Computed values

Formula; Space group; System; Method; Remark; Result
cubic elpasolite Cs2KInCl6; -; (110) slab, 15.4 Å film; HSE06; -; E_vac − E_CBM 2.65 eV
hexagonal Sc3RuCo2Sn3; P-62m; (10-10) slab, 12.8 Å film; vdW-DF2; -; magnetic moment 0.02 μ_B/atom
SnGe3Si; Imm2; neutral Si vacancy (site 1 of 2), 30-atom cell, from the pure elements; HSE06; doubtful: it includes the strain energy of another functional's geometry; E_f 3.33 eV
cubic RhAg7; Fm-3m; neutral V_Ag (next to 12 Ag), 32-atom cell; r2SCAN; -; "average outward displacement of the defect's nearest neighbors -0.036 Å; maximum host-atom displacement 0.036 Å"
monoclinic Pd7Ni5; C2/m; (100) slab, 5.4 Å film; SOGGA; -; "electronic DOS in a window of about ±0.2 eV centered on the Fermi energy 1.595 states/eV per atom; spin polarization P close to the Fermi level -65.66 %; highest spin moment of any atom 0.877 Bohr magnetons"
Ta2VO6; P42/mnm; Mo substituting for Ta, 1 in 8; HSE06; "not the ground state; doubtful"; "computed largest energy gap near the Fermi level 0.606 eV; computed energy separation between the highest filled and lowest empty states 0.606 eV; total spin magnetic moment of the cell 8.999 Bohr magnetons; highest spin moment of any atom 2.520 Bohr magnetons"
tetragonal Ca4BiTe2Br; I4/mmm; -; PBEsol; without LO-TO splitting; top zone-centre optical mode 183 cm-1
trigonal InGeGaTe3; P3m1; Zn_Ga, 1 in 4; LDA; doubtful: it includes the strain energy of another functional's geometry; substitution energy 0.28 eV
tetragonal NbZnGa; P4/nmm; (100) slab, 5.5 Å film; r2SCAN; -; work function 4.51 eV
tetragonal Ag2CdSiTe4; I-42m; -; PBEsol; -; V/N 30.7 Å3/atom
orthorhombic CaW2B6; Immm; neutral N_i, 27-atom cell; rev-vdW-DF2; -; electronic DOS in a window of about ±0.4 eV centered on the Fermi energy 0.266 states/eV per atom
hexagonal Hf5Si3; P6_3/mcm; Sn_Si, 1 in 18; HSE06; doubtful: it includes the strain energy of another functional's geometry; substitution energy 1.30 eV
MnCuGa; P-6m2; -; HSEsol; -; "electronic DOS in a window of about ±0.2 eV centered on the Fermi energy 0.342 states/eV per atom; spin polarization P close to the Fermi level -52.85 %; highest spin moment of any atom 4.007 Bohr magnetons"
tetragonal AuAg4; I4/mmm; (110) slab, 4.1 Å film; LDA; -; electronic DOS in a window of about ±0.2 eV centered on the Fermi energy 0.353 states/eV per atom
Ba2MgB2O6; R-3m; Cd substituting for B, 1 in 8; r2SCAN; -; "total spin magnetic moment of the cell 1 Bohr magnetons; highest spin moment of any atom 0.209 Bohr magnetons"
Nb5Ni; -; (010) film, about 13 Å thick ({110} on the underlying cubic axes), with Ta for the outermost Nb; HISS+SOC; -; electronic DOS in a window of about ±0.2 eV centered on the Fermi energy 0.863 states/eV per atom
tetragonal CaLa2Pt2; P4/mbm; -; TASK; -; electronic DOS in a window of about ±0.2 eV centered on the Fermi energy 0.716 states/eV per atom
orthorhombic Mg5Zn2O7; Immm; -; rigid-ion Morse (force field); -; "polycrystalline shear modulus in the Voigt-Reuss-Hill approximation 104.2 GPa; E_Hill 260.5 GPa; ν_VRH 0.251"
orthorhombic Au3Cu2; Immm; (001) slab, 22.5 Å film; HSE06; -; work function 4.96 eV
LiNbO3-type ZnSnO3; -; Ag_Sn, 1 in 8; r2SCAN; -; substitution energy 7.00 eV
monoclinic In2Al3N5; C2; (100) slab, 10.9 Å film; HSE06; -; E_vac − E_CBM 2.94 eV
monoclinic SrPd6In6; C2/m; neutral Pd_i, 26-atom cell, from the pure elements; r2SCAN; -; E_f 0.60 eV
MgTiGa2; P4/mmm; Sn substituting for Mg, 1 in 8; MS-B86bl; -; electronic DOS in a window of about ±0.4 eV centered on the Fermi energy 0.443 states/eV per atom
Co6Al5CdSi3; P31m; far pair; r2SCAN+rVV10; -; electronic DOS in a window of about ±0.4 eV centered on the Fermi energy 0.598 states/eV per atom
monoclinic HgZnS2; Cm; (010) slab, 3.9 Å film; HSE06; -; computed lowest direct band-gap energy E_dir 2.777 eV
monoclinic NbVAu10; C2/m; -; PBEsol+DMFT; not the ground state; "largest persistent d-electron local moment in the paramagnet 3.186 Bohr magnetons; instantaneous d-shell moment (maximum over sites) 3.380 Bohr magnetons"
hexagonal LaH3O3; P6_3/m; neutral H_i, 28-atom cell, from the pure elements; r2SCAN; -; E_f 2.05 eV
Ti4ZnN2; Cmcm; neutral Ti-on-Zn antisite, 42-atom cell, from the pure elements; SCAN+rVV10; doubtful: it includes the strain energy of another functional's geometry; E_f 2.20 eV
orthorhombic SrFe2ZrO6; Pmn2_1; -; WC; "not the ground state; doubtful: it includes the strain energy of another functional's geometry"; formation energy from the elements -2.39 eV per atom
orthorhombic PbSnTe2; Amm2; 2D slab, 2 layers; HSE06@PBE; doubtful; ionization potential 4.01 eV
tetragonal Zr12InAl3; P4/mmm; -; PBEsol; -; electronic DOS in a window of about ±0.4 eV centered on the Fermi energy 0.887 states/eV per atom
cubic Fr2TlRhF6; Fm-3m; (110) slab, 6.5 Å film; PBEsol; -; E_vac − E_CBM 2.73 eV